DFT results

[rVV10] Tl2ReBr6 in C2/m (remark: not the ground state): formation energy = -0.82 eV per atom
[LDA] AuCsSe2Te in C2/c, monoclinic (remark: doubtful: it includes the strain energy of another functional's geometry): formation energy = -0.39 eV per atom